Computed values

a-InGaZnO (In:Ga:Zn = 2:1:2), Zn atom (bonded to 4 O; to 5 O without the defect; 2.67 Å from the defect) at an O vacancy (charge +2; the missing O was bonded to 2 In and 1 Zn; nearest metals In at 2.1 Å, In at 2.4 Å, Zn at 2.7 Å, Ga at 3.1 Å and Zn at 3.4 Å)
functional: LAK on r²SCAN geometries
remark: such values missed their lab check; a learned potential made the glass
⁶⁷Zn quadrupolar coupling constant C_Q: 13.0 MHz

amorphous Ga-Zn oxide (Ga:Zn = 1:5), Zn atom (bonded to 4 O; 2.81 Å from the defect) at an O vacancy holding one H (charge +1; as H on metal; the missing O was bonded to 1 Ga and 2 Zn; nearest metals Ga at 1.9 Å, Zn at 2.0 Å, Zn at 2.6 Å, Zn at 2.8 Å and Zn at 2.9 Å)
functional: DFT-r2SCAN
remark: such values missed their lab check; a learned potential made the glass; includes a lasting rearrangement of the glass
⁶⁷Zn quadrupolar coupling constant C_Q: 13.5 MHz
EFG tensor asymmetry: 0.72

a-InGaZnO (In:Ga:Zn = 2:2:1), Zn atom (bonded to 5 O at 2.00 to 2.25 Å), melt-quench model no. 3, without defects
functional: r²SCAN with semicore states
remark: such values missed their lab check; a learned potential made the glass
⁶⁷Zn quadrupolar coupling constant C_Q: 13.5 MHz

amorphous InGaZnO4 quenched at 270 K/ps, Zn atom (bonded to 3 O; to 4 O without the defect; 2.44 Å from the defect) at an O vacancy (charge +2; the missing O was bonded to 1 In, 1 Ga and 2 Zn; nearest metals In at 2.2 Å, Ga at 2.4 Å, Zn at 2.4 Å, Zn at 2.5 Å and In at 3.6 Å)
functional: HSE06 on r²SCAN geometries
remark: such values missed their lab check; a learned potential made the glass
⁶⁷Zn quadrupolar coupling constant C_Q: 53.0 MHz

amorphous In-Ga-Zn oxide (In:Ga:Zn = 1:3:2), Zn atom (bonded to 5 O; 3.26 Å from the defect) at an O vacancy holding one H (charge -1; as H on metal; the missing O was bonded to 1 In, 1 Ga and 1 Zn; nearest metals Zn at 1.5 Å, Ga at 1.6 Å, In at 2.4 Å, Ga at 3.1 Å and Zn at 3.3 Å)
functional: LAK on r²SCAN geometries
remark: such values missed their lab check; a learned potential made the glass; the structure isn't a minimum in HSE06; metals trap two of the electrons, and in HSE06 such forms are almost never as stable as charge +1
⁶⁷Zn quadrupolar coupling constant C_Q: 18.6 MHz

amorphous In-Ga-Zn oxide (In:Ga:Zn = 2:1:3), Zn atom (bonded to 4 O; 3.62 Å from the defect) at an O vacancy holding two H (charge 0; as two H on metals; the missing O was bonded to 1 In and 2 Zn; nearest metals Zn at 2.2 Å, In at 2.2 Å, Zn at 2.4 Å, In at 2.9 Å and Zn at 3.2 Å)
functional: DFT-r2SCAN
remark: such values missed their lab check; a learned potential made the glass
⁶⁷Zn quadrupolar coupling constant C_Q: 20.3 MHz
EFG tensor asymmetry: 0.56

amorphous In-Zn oxide (In:Zn = 1:5), Zn atom (bonded to 4 O at 1.91 to 1.98 Å) (the higher in coupling of 2 such), defect-free, quenched sample 2
functional: HSE06 on r²SCAN geometries
remark: such values missed their lab check; a learned potential made the glass
⁶⁷Zn quadrupolar coupling constant C_Q: 26.7 MHz

amorphous In-Ga-Zn oxide (In:Ga:Zn = 1:3:6), Zn atom (bonded to 4 O at 1.90 to 2.08 Å), defect-free, quenched sample 3
functional: r²SCAN with semicore states
remark: such values missed their lab check; a learned potential made the glass
⁶⁷Zn quadrupolar coupling constant C_Q: -15.6 MHz